Calculated properties

At the PBEsol+U level, gallium vanadate (space group #13) shows an electron effective mass of 1.64 m₀.
According to PBEsol+D3+SOC, MgZnSe$_{2}$ (space group #156) has an electron effective mass of 0.13 m₀.